Simulation summary

LDA gives a neutral vacant Ti site in TiMoSe4 in P-6m2, no. 187 (supercell size: 24 atoms, reference: pure elements) a formation energy E_f of 4.82 eV. PBEsol predicts that a neutral Co antisite on the Al site (8-fold site) in RuCo3Al4 in P4/mmm, no. 123 (supercell size: 32 atoms, reference: pure elements) has a formation energy E_f of 2.04 eV. PBE predicts that a neutral B vacancy (site 1 of 2) in CoNiB2 in Amm2 (24-atom cell, from the pure elements) has a formation energy E_f of 0.57 eV. AM05 predicts that a neutral H interstitial defect in Cs2LiSbCl6 in P4/mmm, no. 123 (supercell size: 30 atoms, reference: pure elements) has a formation energy E_f of 0.53 eV.